Simulation summary

rock-salt YSe was studied in r2SCAN with the coupling to phonons, where its electronic specific heat coefficient γ calculated with r2SCAN equals 4.60 mJ/(mol K²). monoclinic LiVCl4 [C2/m, monoclinic] was studied in r2SCAN+rVV10, where its calculated density equals 2.67 g/cm^3, its formation energy ΔEcp relative to the most competing phases equals 9 meV atom⁻¹ and its cohesive energy equals 3.78 eV per atom.